α-GaN, tantalum-on-gallium substitution, net charge +2 e
functional: PBEsol
remark: from a small supercell, whose images affect the defect strongly
Ta–N interatomic distance (4 closest N neighbours): 1.95 Å
force constant k of the Ta–N stretch (4 nearest N atoms): 19.0 eV/Å²

BN (F-43m), tantalum-on-boron substitution, net charge +2 e
functional: HSE06
remark: from a small supercell, whose images affect the defect strongly
Ta–N interatomic distance (4 closest N neighbours): 1.84 Å
force constant k of the Ta–N stretch (4 nearest N atoms): 36.3 eV/Å²